First-principles data

When Sn3Ge4Si3 (space group Cm) (+1% biaxial strain in the (11-20) plane) is calculated with PBEsol, the energy difference ΔE with respect to the unstrained lattice is 1.953 meV/atom and the mean in-plane stress (negative in compression) is 1.242 GPa.